Computed values

At the DFT (LDA) level, neutral V_N (site 8 of 8) in HfN₄Si₂ (space group Pm, monoclinic) (28 atoms/cell) (remark: doubtful) shows a calculated widest gap near the Fermi level of 0.987 eV. At the PBE0@PBE level, WMoS3Se (space group Cm) shows a calculated widest gap near the Fermi level of 1.876 eV and a calculated gap between filled and empty levels of 1.876 eV. At the r²SCANh level, neutral V_Hf in HfO₈TiZr₂ (space group I4̄, tetragonal) (48 atoms/cell) shows a calculated widest gap near the Fermi level of 2.248 eV, a calculated gap between filled and empty levels of 2.034 eV, a net spin moment of the cell of 4 μB and a largest spin moment on one atom of 0.780 μB. According to PBE0, S₄SnTi (space group P3m1, trigonal) has a calculated widest gap near the Fermi level of 1.851 eV and a calculated gap between filled and empty levels of 1.851 eV. At the DFT (LDA) level, Ga_Al in chalcopyrite AlCuS₂ (1 of 8 replaced) shows a calculated widest gap near the Fermi level of 1.611 eV and a calculated gap between filled and empty levels of 1.611 eV. Measurements on undoped AlCuS2 (chalcopyrite, I-42d) find a band gap of 3.5 eV. According to DFT-PBE, Sb substituting for As (next to 1 Al and 3 In) in In3Al4P5As2 (space group P1) (1 in 4) has a calculated widest gap near the Fermi level of 0.809 eV and a calculated gap between filled and empty levels of 0.809 eV. According to PBE0@PBE, Ge₄SSe₂Te (space group Pm, monoclinic) has a calculated widest gap near the Fermi level of 1.451 eV and a calculated gap between filled and empty levels of 1.451 eV. At the DFT-HSE06 level, P_S (site 2 of 2) in Mg₃S₂Se (space group P3m1, trigonal) (1 of 8 replaced) shows a calculated widest gap near the Fermi level of 2.739 eV, a calculated gap between filled and empty levels of 0.000 eV, a net spin moment of the cell of 1 μB and a largest spin moment on one atom of 0.334 μB.